Calculations on CH3C(C)CH2 on Ru(10-15) with rev-vdW-DF2 yield a smallest bond length between C of the adsorbate and Ru of the surface of 2.04 Å, a smallest bond length between H of the adsorbate and Ru of the surface of 1.89 Å, a longest C–C bond in the adsorbed species of 1.51 Å and a d_max(C-H) within the adsorbate of 1.19 Å.